Computed values

* amorphous SiO2 with 4.1 OH per nm², MoO2Cl2 adsorbed on a full inhibitor layer of (dimethylamino)dimethyl(3,3,3-trifluoropropyl)silane (bound by SiMe2(C2H4CF3)(NMe2) + H* → SiC5H10F3* + C2H7N; 2.1 per nm²), less one molecule per cell,, 1.45 nm² cell: r2SCAN+rVV10 (remark: one patch of a glass that a learned potential made; the slab has a lower form) minimum O(molecule)–H(surface) distance 1.87 Å, minimum Mo(molecule)–O(surface) distance 2.54 Å, height of the precursor's Mo relative to the undisturbed layer's topmost non-H atom -3.0 Å, net Bader charge of the adsorbed molecule -0.02 e